formula & symmetry & functional & remark & ⟨d$_{NN}$⟩ (Se site, 3-fold coordination) [Å] \\
\hline
Nb$_2$MoVSe$_8$ & Pm & DFT-PBEsol & doubtful & 2.519 \\
Ti$_3$SiSe$_8$ & C2/m & DFT-PBEsol & - & 2.514 \\
TaSe2 & C2/m & PBE+D3(BJ) & - & 2.604 \\
ZrMoSe4 & P2/m & rev-vdW-DF2 & - & 2.626 \\